Computed values

LDA gives neutral antisite Al on the As sublattice (site 4 of 4) in GaAl3As4 (P3m1) (32-atom simulation cell) (remark: doubtful) a total spin magnetic moment of the cell of 0.000 μ_B.
r2SCAN predicts that substitutional As on the Se site in Bi2S2Se (Immm) (20% As doping) has a total spin magnetic moment of the cell of 0.998 μ_B and a largest single-site spin moment (m_max) of 0.387 μ_B.
PBEsol predicts that a neutral Al vacancy (site 5 of 5) in In2Al5P3Sb4 (Cm) (42-atom simulation cell) (remark: doubtful) has a total spin magnetic moment of the cell of 0.333 μ_B and a largest single-site spin moment (m_max) of 0.044 μ_B.
SCAN+rVV10 gives Na substituting for Mg in MgTe (F-43m) (1 in 16) (remark: doubtful) a total spin magnetic moment of the cell of 1 μ_B.
r2SCAN gives a neutral native Co interstitial in BaCoS2O8 (C2/m) (36-atom simulation cell) a total spin magnetic moment of the cell of 10 μ_B and a largest single-site spin moment (m_max) of 2.384 μ_B.
PBEsol gives substitutional Sn on the Sb site in Ba3Sb2P (P-62m) (12.5% Sn doping) (remark: doubtful: the moment doesn't fit the electron count, so bands are partly filled on this k-mesh) a total spin magnetic moment of the cell of 0.778 μ_B and a largest single-site spin moment (m_max) of 0.159 μ_B.
r2SCAN gives substitutional Mg on the Mo site in molybdenum trioxide-II (P2_1/m) (1 in every 8 substituted) a total spin magnetic moment of the cell of 2 μ_B and a largest single-site spin moment (m_max) of 0.710 μ_B.
r2SCAN predicts that substitutional O on the F site (next to 8 F, 1 La, 1 Na and 2 Sr) in NaSrLaF6 (P3) (16.7% O doping) has a total spin magnetic moment of the cell of 1 μ_B and a largest single-site spin moment (m_max) of 0.909 μ_B.
r2SCAN gives Zn substituting for W in wolframite-type MgWO4 (P2/c) (1 in 4) a total spin magnetic moment of the cell of 4 μ_B and a largest single-site spin moment (m_max) of 0.926 μ_B.
r2SCAN gives substitutional Nb on the vanadium site in TiAl3-type VPd3 (1 in every 8 substituted) (remark: doubtful) a total spin magnetic moment of the cell of 9.367 μ_B.
r²SCAN+D4 gives substitutional Na on the Ga site in delafossite copper gallium oxide (R-3m) (7.69% Na doping) a total spin magnetic moment of the cell of 2 μ_B and a largest single-site spin moment (m_max) of 0.172 μ_B.
optPBE-vdW gives substitutional N on the O site (next to 4 Gd) in gadolinium zirconate pyrochlore (1 in every 28 substituted) a total spin magnetic moment of the cell of 55 μ_B and a largest single-site spin moment (m_max) of 6.760 μ_B.